We ran r2SCAN+rVV10 on the tetragonal P42/nmc phase of ZrO2 with 6.25% Ge on cation sites, the dopants filling neighbouring cation planes one after another, planes normal to the polar phase's b axis (no external stress, supercell composition Zr30Ge2O64) (remark: this method missed its lab check) and found that its one third of the trace of the static dielectric tensor at fixed strain is 35.7, its lowest principal static dielectric constant at constant strain is 20.3, its intermediate principal component of the static permittivity tensor (clamped) is 41.5 and its highest principal static k value at fixed strain is 45.4.
When monoclinic HfO2, space group P21/c, with Al on 12.5% and Ta on 12.5% of cation sites (zero external stress, random alloy modelled by one Hf24Al4Ta4O64 SQS) is calculated with LDA, the one third of the trace of the static dielectric tensor at fixed strain is 18.4, the lowest principal static dielectric constant at constant strain is 15.2, the intermediate principal component of the static permittivity tensor (clamped) is 19.2 and the highest principal static k value at fixed strain is 20.7.
We ran r2SCAN+rVV10 on polar orthorhombic (Pca21) Hf0.5Zr0.5O2 with Sr on 3.12% of the cation sites and compensating vacancies on 1.56% of the O sites ((111) film at -3% biaxial strain, one quasi-random Zr16Hf15SrO63 cell) (remark: not checked against measurements) and found that its one third of the trace of the static dielectric tensor at fixed strain is 22.3, its static relative permittivity ε_r along the film normal at constant strain is 24.1, its mean electronic dielectric constant is 4.87, its clamped static relative permittivity along a (long axis) is 18.9, its ε_b at fixed strain (static) is 22.2 and its static dielectric constant along the polar c axis at fixed strain is 25.7.
We ran LDA on HfO2 in the monoclinic P21/c structure, cation sublattice 12.5% occupied by W and 6.25% vacant to compensate the dopant charge (zero external stress, random alloy modelled by one Hf26W4O64 SQS) and found that its one third of the trace of the static dielectric tensor at fixed strain is 18.4, its lowest principal static dielectric constant at constant strain is 15.7, its intermediate principal component of the static permittivity tensor (clamped) is 18.5 and its highest principal static k value at fixed strain is 20.8.
We ran r2SCAN+rVV10 on t-phase Hf0.5Zr0.5O2 (P42/nmc) with 3.12% Be (cation-site basis) and 1.56% compensating O vacancies (O-site basis) (on a (001) polar-phase template at 0% epitaxial strain, in its own energetically favored orientation, one Zr16Hf15BeO63 quasirandom configuration) (remark: this method missed its lab check; the tetragonal cell is distorted, and is tetragonal only on average) and found that its one third of the trace of the static dielectric tensor at fixed strain is 33.2, its clamped out-of-plane static dielectric constant with the c axis lying in the film plane is 38.4, its lowest principal static dielectric constant at constant strain is 19.2, its intermediate principal component of the static permittivity tensor (clamped) is 37.4 and its highest principal static k value at fixed strain is 42.9.
We ran r2SCAN+rVV10 on HfO2 with the monoclinic P21/c structure, In acceptors on 6.25% of the cation sublattice, O-site vacancies (1.56%) providing charge compensation (on a (001) polar-phase template at +2% epitaxial strain, in its own energetically favored orientation, one Hf30In2O63 quasirandom configuration) (remark: not checked against measurements) and found that its one third of the trace of the static dielectric tensor at fixed strain is 17.0, its ε_zz(0) at fixed strain, z along the film normal, long and twofold axes perpendicular to z is 19.2, its mean electronic dielectric constant is 4.52, its lowest principal static dielectric constant at constant strain is 14.3, its intermediate principal component of the static permittivity tensor (clamped) is 17.4 and its highest principal static k value at fixed strain is 19.2.
When perovskite SrTiO3 ((110) film at +0.5% biaxial strain, space group P1, pseudocubic axes a ≤ b, single domain at 0 K and fixed strain) is calculated with r2SCAN+rVV10 with PBEsol's Born charges and ε∞ (remark: this method missed its lab check; a very soft mode makes the permittivity uncertain normal to the film; functionals disagree over twofold along one direction; functionals disagree on how polar it is; the cell is polar, so this may be a frozen ferroelectric's response; its symmetry isn't settled; omits the quantum motion that keeps real SrTiO3 non-polar), the directionally averaged static relative permittivity ε_r is 481, the static dielectric constant ε_s normal to the film plane is 520, the static ε_r (E ∥ a) is 640, the static permittivity ε_b is 620 and the c-axis static dielectric constant is 182.
We ran LDA on polar orthorhombic (Pca21) ZrO2 with Er on 6.25% of the cation sites and compensating vacancies on 1.56% of the O sites ((001) film at +2% biaxial strain, one quasi-random Zr30Er2O63 cell) (remark: not checked against measurements) and found that its one third of the trace of the static dielectric tensor at fixed strain is 26.6, its static relative permittivity ε_r along the film normal at constant strain is 28.0, its mean electronic dielectric constant is 5.41, its clamped static relative permittivity along a (long axis) is 22.4, its ε_b at fixed strain (static) is 29.4 and its static dielectric constant along the polar c axis at fixed strain is 28.0.
When perovskite CaTiO3 with 1 Y_Ti and 1 Nb_Ti substitutions in 8 formula units (stress-free P1 cell, most stable ordering found, pseudocubic frame with a ≤ b ≤ c, single-domain state at 0 K, strain held fixed) is calculated with r2SCAN+rVV10 with PBEsol's Born charges and ε∞ (remark: this method missed its lab check; the cell is polar, so this may be a frozen ferroelectric's response; r2SCAN+rVV10 overestimates undoped CaTiO3's permittivity), the directionally averaged static relative permittivity ε_r is 141, the static ε_r (E ∥ a) is 186, the static permittivity ε_b is 160 and the c-axis static dielectric constant is 77.9.
When P21/c Hf0.5Zr0.5O2 co-doped with 12.5% Al and 6.25% Ce on the cation sublattice, charge-compensated by vacancies on 3.12% of O sites (zero external stress, random alloy modelled by one Hf13Zr13Al4Ce2O62 SQS) is calculated with r2SCAN, the one third of the trace of the static dielectric tensor at fixed strain is 19.6, the lowest principal static dielectric constant at constant strain is 16.9, the intermediate principal component of the static permittivity tensor (clamped) is 19.9 and the highest principal static k value at fixed strain is 22.2.
When P21/c HfO2 co-doped with 3.12% Al on the cation sublattice and 1.56% F on the anion sublattice (zero external stress, random alloy modelled by one Hf31AlO63F SQS) is calculated with LDA, the one third of the trace of the static dielectric tensor at fixed strain is 17.3, the lowest principal static dielectric constant at constant strain is 14.2, the intermediate principal component of the static permittivity tensor (clamped) is 18.1 and the highest principal static k value at fixed strain is 19.5.
When tetragonal (P42/nmc) Hf0.75Zr0.25O2 with Sc on 6.25% of the cation sites and compensating vacancies on 1.56% of the O sites (stress-free, one quasi-random Hf23Zr7Sc2O63 cell) is calculated with PBEsol (remark: the same calculation in r2SCAN+rVV10 missed its lab check; functionals disagree widely), the one third of the trace of the static dielectric tensor at fixed strain is 66.3, the lowest principal static dielectric constant at constant strain is 19.9, the intermediate principal component of the static permittivity tensor (clamped) is 75.3 and the highest principal static k value at fixed strain is 103.6.
When t-phase HfO2 (space group P42/nmc) (polar-phase (101) in-plane lattice, ε_∥ = +3%, this phase in its lowest-energy epitaxial orientation) is calculated with r2SCAN (remark: the same calculation in r2SCAN+rVV10 missed its lab check; the tetragonal cell is distorted, and is tetragonal only on average), the one third of the trace of the static dielectric tensor at fixed strain is 25.4, the static permittivity normal to the film at fixed strain, with its fourfold axis at about 45° to the film's normal is 23.4, the lowest principal static dielectric constant at constant strain is 18.7, the intermediate principal component of the static permittivity tensor (clamped) is 27.5 and the highest principal static k value at fixed strain is 29.9.
We ran r2SCAN on the polar Pca2₁ phase of HfO2 with 6.25 cat.% Sn ((111) film, -2% biaxial strain, one Hf30Sn2O64 SQS) (remark: not checked against measurements) and found that its one third of the trace of the static dielectric tensor at fixed strain is 20.2, its static relative permittivity ε_r along the film normal at constant strain is 21.6, its mean electronic dielectric constant is 4.71, its clamped static relative permittivity along a (long axis) is 18.0, its ε_b at fixed strain (static) is 21.5 and its static dielectric constant along the polar c axis at fixed strain is 21.1.
We ran r2SCAN on polar orthorhombic (Pca21) HfO2 with Y on 6.25% of the cation sites, Ti on 3.12% of the cation sites and compensating vacancies on 1.56% of the O sites (stress-free, one quasi-random Hf29Y2TiO63 cell) and found that its one third of the trace of the static dielectric tensor at fixed strain is 22.9, its clamped static relative permittivity along a (long axis) is 19.6, its ε_b at fixed strain (static) is 23.9 and its static dielectric constant along the polar c axis at fixed strain is 25.2.
When cerium-doped ZrO2, monoclinic P21/c polymorph, 9.38% cation-site doping (zero external stress, random alloy modelled by one Zr29Ce3O64 SQS) is calculated with r2SCAN, the one third of the trace of the static dielectric tensor at fixed strain is 21.4, the lowest principal static dielectric constant at constant strain is 18.2, the intermediate principal component of the static permittivity tensor (clamped) is 22.0 and the highest principal static k value at fixed strain is 23.9.
We ran PBEsol on a periodic (001) heterostructure of rutile-structured TiO2 and HfO2 (alternating 2 and 2 cation planes, relaxed to zero stress, space group I-4, ideal rutile axes with a ≤ b, single-domain response at constant strain and 0 K) (remark: the same calculation in r2SCAN+rVV10 missed its lab check; functionals give different space groups; undoped rutile TiO2 comes out much too soft) and found that its directionally averaged static relative permittivity ε_r is 76.0, its out-of-plane static dielectric constant is 56.9, its static ε_r (E ∥ a) is 85.5, its static permittivity ε_b is 85.5 and its c-axis static dielectric constant is 56.9.
When HfO2:Sr (Pca2₁, 3.12% cation-site substitution, 1.56% of O sites vacant for charge balance) ((111) film, +3% biaxial strain, one Hf31SrO63 SQS) is calculated with PBEsol (remark: not checked against measurements), the one third of the trace of the static dielectric tensor at fixed strain is 27.7, the static relative permittivity ε_r along the film normal at constant strain is 25.2, the mean electronic dielectric constant is 5.05, the clamped static relative permittivity along a (long axis) is 22.8, the ε_b at fixed strain (static) is 29.5 and the static dielectric constant along the polar c axis at fixed strain is 30.7.
We ran LDA on perovskite-type SrTiO3 in which lanthanum replaces 4 of the strontium atoms and aluminum replaces 4 of the titanium atoms in 8 formula units (one quasi-random cell, stress-free, space group Cc, pseudocubic axes a ≤ b ≤ c, single domain at 0 K and fixed strain) (remark: the same calculation in r2SCAN+rVV10 missed its lab check; omits the quantum motion that keeps real SrTiO3 non-polar) and found that its directionally averaged static relative permittivity ε_r is 41.0, its static ε_r (E ∥ a) is 41.1, its static permittivity ε_b is 40.9 and its c-axis static dielectric constant is 40.9.
When rutile TiO2 ((100) film at +0.5% biaxial strain, space group Pnnm, the ideal rutile cell's axes, single domain at 0 K and fixed strain) is calculated with LDA (remark: the same calculation in r2SCAN+rVV10 missed its lab check; undoped rutile TiO2 comes out much too soft), the directionally averaged static relative permittivity ε_r is 299, the static dielectric constant ε_s normal to the film plane is 207, the static ε_r (E ∥ a) is 207, the static permittivity ε_b is 246 and the c-axis static dielectric constant is 445.
We ran PBEsol on HfO2 with the monoclinic P21/c structure, Be acceptors on 3.12% of the cation sublattice, O-site vacancies (1.56%) providing charge compensation (on a (001) polar-phase template at -2% epitaxial strain, in its own energetically favored orientation, one Hf31BeO63 quasirandom configuration) (remark: not checked against measurements) and found that its one third of the trace of the static dielectric tensor at fixed strain is 17.2, its clamped out-of-plane static dielectric constant with the long axis normal to the film and the 2-fold axis in-plane is 14.8, its mean electronic dielectric constant is 4.91, its lowest principal static dielectric constant at constant strain is 14.5, its intermediate principal component of the static permittivity tensor (clamped) is 18.3 and its highest principal static k value at fixed strain is 18.8.
We ran LDA on rutile TiO2 codoped with 2 Al_Ti and 2 Sb_Ti per 8 f.u. (lowest arrangement found, stress-free, space group Cmmm, the ideal rutile cell's axes a ≤ b, single domain at 0 K and fixed strain) (remark: the same calculation in r2SCAN+rVV10 missed its lab check; undoped rutile TiO2 comes out much too soft) and found that its directionally averaged static relative permittivity ε_r is 38.5, its static ε_r (E ∥ a) is 22.8, its static permittivity ε_b is 22.8 and its c-axis static dielectric constant is 69.9.
We ran r2SCAN on HfO2:Sr (Pca2₁, 6.25% cation-site substitution, 3.12% of O sites vacant for charge balance) ((111) film, 0% biaxial strain, one Hf30Sr2O62 SQS) (remark: not checked against measurements) and found that its one third of the trace of the static dielectric tensor at fixed strain is 22.0, its static relative permittivity ε_r along the film normal at constant strain is 22.9, its mean electronic dielectric constant is 4.60, its clamped static relative permittivity along a (long axis) is 20.3, its ε_b at fixed strain (static) is 22.4 and its static dielectric constant along the polar c axis at fixed strain is 23.2.
When polar orthorhombic (Pca21) HfO2 with Ca on 3.12% of the cation sites and compensating vacancies on 1.56% of the O sites (stress-free, one quasi-random Hf31CaO63 cell) is calculated with HSE06, the one third of the trace of the static dielectric tensor at fixed strain is 20.8, the clamped static relative permittivity along a (long axis) is 18.4, the ε_b at fixed strain (static) is 22.0 and the static dielectric constant along the polar c axis at fixed strain is 21.9.
When t-phase Hf0.5Zr0.5O2 (space group P42/nmc) with 3.12 cation% La and 3.12 cation% Ta (zero external stress, random alloy modelled by one Hf15Zr15LaTaO64 SQS) is calculated with HSE06 (remark: the same calculation in r2SCAN+rVV10 missed its lab check; functionals disagree widely), the one third of the trace of the static dielectric tensor at fixed strain is 62.9, the lowest principal static dielectric constant at constant strain is 19.3, the intermediate principal component of the static permittivity tensor (clamped) is 78.3 and the highest principal static k value at fixed strain is 91.1.
We ran PBEsol on Hf0.5Zr0.5O2:Sr (Pca2₁, 6.25% cation-site substitution, 3.12% of O sites vacant for charge balance) ((111) film, -2% biaxial strain, one Hf15Zr15Sr2O62 SQS) (remark: not checked against measurements) and found that its one third of the trace of the static dielectric tensor at fixed strain is 25.6, its static relative permittivity ε_r along the film normal at constant strain is 28.3, its mean electronic dielectric constant is 5.19, its clamped static relative permittivity along a (long axis) is 21.6, its ε_b at fixed strain (static) is 24.7 and its static dielectric constant along the polar c axis at fixed strain is 30.5.
When polar orthorhombic (Pca21) Hf0.75Zr0.25O2 with La on 12.5% of the cation sites and compensating vacancies on 3.12% of the O sites (stress-free, one quasi-random Hf21Zr7La4O62 cell) is calculated with r2SCAN, the one third of the trace of the static dielectric tensor at fixed strain is 27.2, the clamped static relative permittivity along a (long axis) is 23.9, the ε_b at fixed strain (static) is 25.2 and the static dielectric constant along the polar c axis at fixed strain is 32.4.
When ZrO2 in the polar orthorhombic Pca2_1 phase ((001) film, +1% epitaxial strain) is calculated with r2SCAN+rVV10 (remark: not checked against measurements), the one third of the trace of the static dielectric tensor at fixed strain is 26.1, the static relative permittivity ε_r along the film normal at constant strain is 27.6, the mean electronic dielectric constant is 5.06, the clamped static relative permittivity along a (long axis) is 22.0, the ε_b at fixed strain (static) is 28.9 and the static dielectric constant along the polar c axis at fixed strain is 27.6.
We ran r2SCAN+rVV10 with PBEsol's Born charges and ε∞ on Ruddlesden-Popper Sr2TiO4 with 4 Sr replaced by Ca per 4 formula units (lowest arrangement found, stress-free, space group P-421m, the ideal Ruddlesden-Popper cell's axes a ≤ b, single domain at 0 K and fixed strain) (remark: this method missed its lab check) and found that its directionally averaged static relative permittivity ε_r is 49.2, its static ε_r (E ∥ a) is 64.2, its static permittivity ε_b is 64.2 and its c-axis static dielectric constant is 19.1.
When Gd/Nb co-substituted Pca2₁ HfO2 (Gd on 12.5% of cation sites, Nb on 12.5% of cation sites) (zero external stress, random alloy modelled by one Hf24Gd4Nb4O64 SQS) is calculated with PBEsol, the one third of the trace of the static dielectric tensor at fixed strain is 25.7, the clamped static relative permittivity along a (long axis) is 22.4, the ε_b at fixed strain (static) is 28.6 and the static dielectric constant along the polar c axis at fixed strain is 26.1.
When the tetragonal P42/nmc phase of ZrO2 with La (12.5% of cation sites) and Ge (6.25% of cation sites), charge-balanced by vacancies on 3.12% of the O sublattice (zero external stress, random alloy modelled by one Zr26La4Ge2O62 SQS) is calculated with HSE06 (remark: the same calculation in r2SCAN+rVV10 missed its lab check; the tetragonal cell is distorted, and is tetragonal only on average), the one third of the trace of the static dielectric tensor at fixed strain is 30.6, the lowest principal static dielectric constant at constant strain is 25.2, the intermediate principal component of the static permittivity tensor (clamped) is 28.6 and the highest principal static k value at fixed strain is 37.9.
We ran PBEsol on rutile TiO2 with 5 Zr for Ti in 8 formula units (one quasi-random cell, stress-free, space group Imm2, the ideal rutile cell's axes a ≤ b, single domain at 0 K and fixed strain) (remark: the same calculation in r2SCAN+rVV10 missed its lab check; the cell is polar, so this may be a frozen ferroelectric's response; undoped rutile TiO2 comes out much too soft) and found that its directionally averaged static relative permittivity ε_r is 51.5, its static ε_r (E ∥ a) is 47.3, its static permittivity ε_b is 47.3 and its c-axis static dielectric constant is 59.7.